DFT results

compound & space group & case & theory & remark & result \\
\hline
CaBiS3 & C2/m & - & r²SCAN & - & effective mass of electrons 0.49 m_e \\
Mg2SnSiN4 & I-42m & at 10 GPa & r²SCAN & - & average volume per atom 11.4 Å3/atom \\
Zr$_{8}$In & I4/mmm, #139 & - & LDA & - & theoretical bandgap 0.00 eV \\
Ge$_{2}$BiSbSe$_{5}$ & Cm, #8 & - & TASK & - & theoretical lowest direct band-gap energy E$_{dir}$ 0.401 eV \\
LaIrZn & P-6m2 & - & rev-vdW-DF2 & - & electronic DOS in a window of about ±0.2 eV centered on the Fermi energy 0.493 states/eV per atom; avg. Fermi velocity v$_{F}$ 4.168 10⁵ m/s; G$_{VRH}$ 14.76 GPa; Hill Young's modulus E$_{H}$ 42.13 GPa; c$_{11}$ 139.2 GPa; c$_{12}$ 130.8 GPa \\
W$_{3}$Ir$_{5}$ & Amm2, #38 & - & optB86b-vdW & - & electronic DOS in a window of about ±0.2 eV centered on the Fermi energy 0.587 states/eV per atom \\
Ni$_{2}$In & Fd$\bar{3}$m, #227 & - & GGA-PBEsol & without LO-TO splitting & highest-frequency Γ mode without LO–TO splitting 335 1/cm \\
HfSn2PtS8 & C2/m & -1.5% biaxial strain in the (100) plane & r²SCAN & without LO-TO splitting & highest-frequency Γ mode without LO–TO splitting 344 1/cm \\